DFT results

Task: estimate the PET-OMat-S (machine-learned potential) result for MgAgAl4 (space group C2/m, No. 12) (+1.6% biaxial strain parallel to (001)) (remark: without LO-TO splitting).
Answer: maximum zone-center phonon frequency (no LO-TO splitting) 305 cm⁻¹